DFT results

Compound & Symmetry & System & Method & Remark & Result \\
\hline
α-quartz SiO2 & P3221 & B on Si's site next to interstitial Na, charge +1, C1 symmetry, local vibrational mode: the 4th highest of 4, in a phonon gap & r²SCAN & may lie within the host's longitudinal optical band & squared amplitude of the normalised mass-weighted eigenvector on a nearby Si atom (highest value among 3 such atoms) 0.20; mode kinetic energy fraction on the defect B 0.17; mode kinetic energy fraction on O at 1.36 Å from the defect's B 0.16; modal KE fraction (nearby Si, 2nd highest value of 3) 0.11; mode kinetic energy fraction on O at 1.35 Å from the defect's B 0.07; mode kinetic energy fraction on O at 1.39 Å from the defect's B 0.07 \\
zincblende SiGe & - & interstitial hydrogen atom, an ordered alloy, charge +1, C3v symmetry, local vibrational mode: the highest of 3, an asymmetric Si-H-Ge stretch & r²SCAN & - & mode kinetic energy fraction on the defect H 0.99; angular deviation from ⟨111⟩ of the motion of the hydrogen atom in the defect 0 degrees \\